Simulation summary

crystal	symmetry	system	theory	remark	charge-state transition level (-1/-2) referenced to the VBM [eV]	charge-state transition level (-1/-2) under the CBM [eV]
alpha-AlF3	R-3c	Ru on Al's site	DD-RSH-CAM	less sure for a partly filled d or f shell; the host's gap may be too wide	14.74	0.77